Simulation summary

| crystal | symmetry | system | functional | remark | result |
|---|---|---|---|---|---|
| CuAu-ordered copper indium sulfide | - | free carriers (electrons) | HSE06+SOC | - | Seebeck coefficient at 300 K (doping 1e+18 per cm³) -252 μV/K; Seebeck coefficient at 300 K (doping 1e+19 per cm³) -94 μV/K; Seebeck coefficient at 300 K (doping 1e+20 per cm³) -27 μV/K |
| Er3Al2 | P42/mnm | - | r²SCAN | - | rms displacement along one axis at 0 K (Er) 0.037 Å; rms displacement along one axis at 0 K (Al) 0.055 Å |
| SrAs2O6 | P63/mcm | - | r²SCAN | - | rms displacement along one axis at 0 K (Sr) 0.039 Å; rms displacement along one axis at 0 K (As) 0.033 Å; rms displacement along one axis at 0 K (O) 0.052 Å |
| TlPt2Se3 | P-3m1 | at 300 K | r²SCAN | - | frequency below which heat is carried (50%) 27 cm-1; frequency below which heat is carried (90%) 142 cm-1 |
| TbAl3(BO3)4 | R32 | - | r²SCAN | signs depend on the cell's orientation | piezoelectric stress coefficient (e11) 0.96 C/m²; piezoelectric stress coefficient (e14) -0.35 C/m² |
| WSiO5 | C2/c | - | r²SCAN | has imaginary modes | electronic permittivity 4.39; refractive index 2.10; birefringence 0.392; reflectance below the gap 0.125; electronic polarisability 11.2 Å³ per formula unit; highest polar longitudinal frequency 1150 cm-1 |
| In2Se2S | C2/m | at 300 K | r²SCAN+rVV10 | - | lattice thermal conductivity (a) 0.68 W/(m K); lattice thermal conductivity (b) 3.8 W/(m K); lattice thermal conductivity (c) 2.6 W/(m K) |
| Mg6Se5S | C2/m | - | r²SCAN | without LO-TO splitting | highest zone-center phonon frequency 339 cm⁻¹ |
| InSiSe3 | P-31m | p-type transport | r²SCAN+SOC | - | Seebeck coefficient at 600 K (doping 1e+18 per cm³) 706 μV/K; Seebeck coefficient at 600 K (doping 1e+19 per cm³) 508 μV/K; Seebeck coefficient at 600 K (doping 1e+20 per cm³) 311 μV/K; Seebeck coefficient at 600 K (doping 1e+21 per cm³) 128 μV/K |
| PtRhF6 | P-1 | at 600 K | r²SCAN | - | cubic forces at classical thermal displacements percent of harmonic 26; four phonon percent of heat carrying phonons scattering 17; tunnelling percent of conductivity 9 |
| cadmium selenide (CdSe) | R3m | - | HSE06+SOC | - | undoped conductivity over relaxation time (a, 900 K) 0.00066 ×10¹⁸ per Ω m s; undoped conductivity over relaxation time (c, 900 K) 0.00069 ×10¹⁸ per Ω m s |
| NdPt3B | P4mm | - | HSE | - | undoped conductivity over relaxation time (a, 300 K) 330 ×10¹⁸ per Ω m s; undoped conductivity over relaxation time (a, 600 K) 330 ×10¹⁸ per Ω m s; undoped conductivity over relaxation time (a, 900 K) 330 ×10¹⁸ per Ω m s; undoped conductivity over relaxation time (c, 300 K) 380 ×10¹⁸ per Ω m s; undoped conductivity over relaxation time (c, 600 K) 380 ×10¹⁸ per Ω m s; undoped conductivity over relaxation time (c, 900 K) 380 ×10¹⁸ per Ω m s |